DFT results

| Formula | Symmetry | System | Method | Result | observed |
|---|---|---|---|---|---|
| trigonal TeSe | P3₁21 | - | HSE06 | computed least direct gap 1.09 eV | Se0.5Te0.5 (alloy, P3121): optical gap 0.75 eV (approximate, nominal composition, optical absorption) |
| orthorhombic Mg₇SiN₆ | Ibam | - | r²SCAN | formation energy -0.97 eV/atom | - |
| BaP3 | C2/m | - | AFQMC on cohesion (against r2SCAN) | correction by AFQMC to the cohesive energy 0.02 eV per atom | - |
| triclinic HgAg₂SiSeS₃ | P1 | spin polarisation off | r²SCAN | shear modulus 14.5 GPa; Young's modulus 38.7 GPa | - |
| FeB-type TiSi | Pnma | - | r²SCAN | density 4.28 g/cm³; energy above competing phases -45 meV/atom; cohesive energy 5.46 eV/atom; states at Fermi level 0.24 per eV per atom | density 4.21 g/cm³ (X-ray) |
| CrB-type NbB(111) slab | - | - | r²SCAN | surface energy 3.14 J/m2 | - |
| trigonal V₂MnAg₂BaO₈ | P-3 | start: r²SCAN | DFT (r2SCAN) | band gap of the r2SCAN run from which G0W0 starts 2.08 eV | - |
| ErCr4Al8 | I4/mmm | - | r²SCAN | formation energy -0.30 eV/atom | - |
| orthorhombic PtK₂As₂ | Cmcm | temperature: 300 | Boltzmann equation in r2SCAN | mean width of the phonons, as a share of their frequency, at 300 K by the Boltzmann equation in r2SCAN 11.03 % | - |
| monoclinic V₂CrCsO₇ | P2/c | - | HSE06 | computed least direct gap 3.21 eV | - |
| Hf3TiN2 | Amm2 | - | PBEsol+DMFT at 600 K with a fixed double counting | magnetic ions' share of the states at the poorer edge of the gap by DMFT, taken as 0 if there is no gap or a wide band sets it 0.00 % | - |
| Cd3Te2S | Imm2 | - | r2SCAN+rVV10 | density 5.56 g/cm³; energy above competing phases 20 meV/atom; cohesive energy 2.60 eV/atom | - |
| Br3Cl | Amm2 | - | rev-vdW-DF2 | density 3.81 g/cm³; energy above competing phases -4 meV/atom | - |
| hexagonal SnCu₂Th | P6₃/mmc | - | r²SCAN | density 9.95 g/cm³; energy above competing phases -10 meV/atom; cohesive energy 4.67 eV/atom; states at Fermi level 0.12 per eV per atom | - |
| cubic InGd₃O₆ | Ia-3 | - | HSE06 | computed band gap 3.64 eV | - |
| RuAsP | P2/m | - | r²SCAN | density 7.29 g/cm³; energy above competing phases 40 meV/atom; cohesive energy 4.71 eV/atom | RuAsP (loellingite, Pnnm): density 7.41 g/cm³ (298 K) |